Calculated properties

orthorhombic Co3NiSi8 in Cmmm (uniaxial strain ∥ [100]: +1.5%) was studied in PBE, where its density of electronic states g(E) within roughly 0.4 eV on either side of the Fermi level equals 0.274 states/eV per atom, its strain-induced change in total energy equals 1.843 meV/atom and its applied uniaxial stress (σ > 0 for tension) equals 3.034 GPa.
trigonal FeCo3Ni2 in P3m1 (same cell size and shape as FeCo3Pd2) was studied in PBEsol, where its density of electronic states g(E) within roughly 0.4 eV on either side of the Fermi level equals 1.233 states/eV per atom, its spin polarisation in the vicinity of the Fermi level equals -69.46 % and its largest local spin magnetic moment μ_spin equals 2.707 μ_B.
hexagonal Hf6AlSiC4 in P-6m2 was studied in r²SCAN, where its density of electronic states g(E) within roughly 0.4 eV on either side of the Fermi level equals 0.244 states/eV per atom.
trigonal Sn7Si5 in P3m1 (uniaxial strain ∥ [11-20]: -1.2%) was studied in BLYP (remark: doubtful: the k-mesh, or the interpolation on it, may be too coarse), where its density of electronic states g(E) within roughly 0.4 eV on either side of the Fermi level equals 0.179 states/eV per atom.
Within PBEsol, monoclinic HfTaNbN3 in P2_1/m (ε = -2.4% along [100], all other strain components zero) is found to have a density of electronic states g(E) within roughly 0.4 eV on either side of the Fermi level of 0.302 states/eV per atom, a strain-induced change in total energy of 9.926 meV/atom and an applied uniaxial stress (σ > 0 for tension) of -12.28 GPa.
monoclinic ordered ZrGe0.25Si1.75 in C2 was studied in PBEsol, where its density of electronic states g(E) within roughly 0.4 eV on either side of the Fermi level equals 0.334 states/eV per atom.
FePO4 in Cmcm (no spin) was studied in rSCAN, where its density of electronic states g(E) within roughly 0.4 eV on either side of the Fermi level equals 0.786 states/eV per atom.
Al4ZrC4 in P-3m1 was studied in LAK, where its density of electronic states g(E) within roughly 0.4 eV on either side of the Fermi level equals 0.097 states/eV per atom.
Within r2SCAN+rVV10, trigonal PtSb2 in P31m (same cell size and shape as PtBi2) is found to have a density of electronic states g(E) within roughly 0.4 eV on either side of the Fermi level of 0.414 states/eV per atom.
monoclinic Zr2Pd5Zn5 in Cm was studied in PBE, where its density of electronic states g(E) within roughly 0.4 eV on either side of the Fermi level equals 0.521 states/eV per atom.
Within PBE, trigonal HfSiCSn in P3m1 is found to have a density of electronic states g(E) within roughly 0.4 eV on either side of the Fermi level of 0.512 states/eV per atom.
tetragonal Mg7V in I4/mmm (biaxial ε∥ = -2.4%, (110) plane) was studied in LDA, where its density of electronic states g(E) within roughly 0.4 eV on either side of the Fermi level equals 0.494 states/eV per atom and its largest local spin magnetic moment μ_spin equals 3.291 μ_B.